First-principles data

r²SCAN+rVV10 gives Ag₂In₂Se₆Si (No. 9) a calculated Kane parameter E_p for the transition across the lowest direct bandgap of 0.08 eV. r²SCAN+rVV10 predicts that As₂Ge₂Te₅ (No. 164) has a calculated Kane parameter E_p for the transition across the lowest direct bandgap of 3.22 eV and a calculated absorption onset offset E_onset − E_g of 0.16 eV.